When the reaction P=O + NH3 → P(NH2)-OH of one molecule with one P=O bond in BPSG with an atomic ratio B:P:Si = 3:2:14 (modeled as Si28B6P4O75) (at one 1.45 Å bond picked for a low transition state, with the attacked P bonded to O at 1.45, O at 1.56, O at 1.57 and O at 1.58 Å, and the double bond's O to P at 1.45 Å, the 1st of 2 such) is calculated with r²SCAN+rVV10 (remark: barely checked against measurements; the glass is a bond-switching model; probably about 0.2 eV too low, to judge by coupled cluster on molecules), the transition-state energy (relative to the free gas and the empty glass) is 0.92 eV and the activation barrier (from the molecule's lowest state beside the bond) is 1.49 eV.
We ran r²SCAN+rVV10 on the reaction Si-O + H2 → Si-H + H-O of one molecule with one Si-O bond in amorphous Si40O40N18C10H14 cell representing SiOCN with 11 at.% H (one bond chosen as representative, 1.62 Å long, coordination 3 O + 1 N at the attacked Si and 2 Si at the leaving O, angle at that O 120°) (remark: barely checked against measurements; the glass is a bond-switching model; probably about 0.2 eV too low, to judge by coupled cluster on molecules; the attacked bond doesn't fully break) and found that its transition-state energy (relative to the free gas and the empty glass) is 2.78 eV and its activation barrier (from the molecule's lowest state beside the bond) is 2.87 eV.
We ran r²SCAN+rVV10 on the reaction MoCl5 → MoCl4* + Cl* at a full inhibitor layer of hexanethiol (bound by HexSH + OH* → C6H13S* + H2O; 4.5 per nm²), less one molecule per cell, on amorphous Al2O3 with 7.2 OH per nm² (1.11 nm² cell) (remark: not checked against measurements; one patch of a glass that a learned potential made; the slab has a lower form; the top may be a constrained point on the way into the layer) and found that its transition-state energy (relative to the separated reactants) is 0.05 eV, its activation barrier (from the adsorbed state) is 0.94 eV and its shift of the transition-state energy by the inhibitor (inhibited less uninhibited surface, each at its best site) is 1.81 eV.
We ran rev-vdW-DF2//r²SCAN+rVV10 on the reaction N-H* + Hf(NMe2)4 → N-Hf(NMe2)3* + HNMe2 (Hf(NMe2)4 = tetrakis(dimethylamido)hafnium) at a full inhibitor layer of (dimethylamino)trimethylsilane (bound by SiMe3(NMe2) + H* → SiC3H9* + C2H7N; 2.0 per nm²), less one molecule per cell, on OH- and NH-terminated β-Si3N4(0001) (6.0 OH/nm², 6.0 NH/nm²) (A = 1.50 nm² per cell) (remark: not checked against measurements; an unconfirmed saddle; other bonds change too; the slab has a lower form) and found that its transition-state energy (relative to the separated reactants) is 0.22 eV, its activation barrier (from the adsorbed state) is 1.30 eV and its shift of the transition-state energy by the inhibitor (inhibited less uninhibited surface, each at its best site) is 0.37 eV.
We ran ωB97M-V//r²SCAN+rVV10 on the reaction O-H* + Ru(tmm)(CO)3 → O-Ru(CO)3(tmm·H)* (Ru(tmm)(CO)3 = tricarbonyl(trimethylenemethane)ruthenium) at a full inhibitor layer of (dimethylamino)dimethyl(octyl)silane (bound by SiMe2(nOct)(NMe2) + H* → SiC10H23* + C2H7N; 0.7 per nm²) on methylated amorphous SiO2 (a model of SiOCH), with 2.8 Si-CH3 and 1.4 OH per nm² (1.45 nm² cell) (remark: not checked against measurements; one patch of a glass that a learned potential made; the slab may have a lower form) and found that its transition-state energy (relative to the separated reactants) is 2.15 eV, its activation barrier (from the adsorbed state) is 2.74 eV, its shift of the transition-state energy by the inhibitor (inhibited less uninhibited surface, each at its best site) is 1.52 eV and its reaction energy (from the separated reactants to the adsorbed products) is 1.09 eV.
We ran r²SCAN+rVV10 on the reaction ZnEt2 → C4H9Zn* + H* (by C-H scission; ZnEt2 = diethylzinc) at a full inhibitor layer of (dimethylamino)trimethylsilane (bound by SiMe3(NMe2) → SiC5H14N* + ½ H2; 2.0 per nm²) on bare Mo(110) (1.54 nm² cell) (remark: not checked against measurements; an unconfirmed saddle; the inhibitors move aside, over an unknown barrier) and found that its transition-state energy (relative to the separated reactants) is -0.69 eV, its activation barrier (from the adsorbed state) is 0.61 eV and its shift of the transition-state energy by the inhibitor (inhibited less uninhibited surface, each at its best site) is 1.03 eV.
When the reaction O-H* + Hf(MeCp)2Me(OMe) → O-Hf(MeCp)2Me* + MeOH (Hf(MeCp)2Me(OMe) = methoxo(methyl)bis(methylcyclopentadienyl)hafnium) at a full inhibitor layer of (dimethylamino)trimethylsilane (bound by SiMe3(NMe2) + H* → SiC3H9* + C2H7N; 2.5 per nm²) on amorphous HfO2 surface bearing 6.7 OH groups per nm² (A = 1.19 nm² per cell) is calculated with ωB97M-V//r²SCAN+rVV10 (remark: not checked against measurements; a surface atom is drawn up, over an unknown barrier; an unconfirmed saddle; one patch of a glass that a learned potential made), the transition-state energy (relative to the separated reactants) is 1.39 eV, the activation barrier (from the adsorbed state) is 2.41 eV and the shift of the transition-state energy by the inhibitor (inhibited less uninhibited surface, each at its best site) is 2.14 eV.
We ran optB88-vdW//r²SCAN+rVV10 on the reaction HfCpCl3 → Hf(C5H5)Cl2* + Cl* (HfCpCl3 = trichloro(cyclopentadienyl)hafnium) at a full inhibitor layer of acetic acid (bound by AcOH → C2H3O2* + ½ H2; 7.6 per nm²), less one molecule per cell, on bare (0001) face of ruthenium (A = 1.57 nm² per cell) (remark: not checked against measurements; from a constrained structure, not a true saddle; the inhibitors move aside, over an unknown barrier) and found that its transition-state energy (relative to the separated reactants) is 2.53 eV, its activation barrier (from the adsorbed state) is 3.10 eV and its shift of the transition-state energy by the inhibitor (inhibited less uninhibited surface, each at its best site) is 4.82 eV.